First-principles data

| formula | symmetry | system | theory | remark | result |
|---|---|---|---|---|---|
| monoclinic HfO2 | - | Lu at the Hf position adjacent to S at the O position, charge +3, on the O site with 3 Hf at 2.04 to 2.14 Å, atom: S with 2 O at 1.58 to 1.61 Å, 3 Hf at 2.44 to 3.08 Å and 1 Lu at 2.79 Å, part of the defect | PBEsol ΔSCF on r2SCAN geometries | such values missed their lab check, which had only other elements | S 2p core-level shift with respect to S_O in the 0 charge state 5.74 eV |
| sphalerite (ZnS) | - | H interstitial defect, charge +1, atom: S with 1 H at 1.35 Å and 3 Zn at 2.40 to 2.41 Å, 1.3 Å from the defect | HSE06 ΔSCF on r2SCAN geometries | such values missed their lab check, which had only other elements | S 2p core-electron binding energy shift (ΔCEBE) relative to the pristine lattice 1.76 eV |
| wurtzite AlN | #186 | Ca at the Al position adjacent to S at the N position, charge 0, atom: S with 3 Al at 2.18 Å and 1 Ca at 2.47 Å, part of the defect | PBEsol ΔSCF on r2SCAN geometries | such values missed their lab check, which had only other elements | S 2p core-level shift with respect to S_N in the +1 charge state -0.73 eV |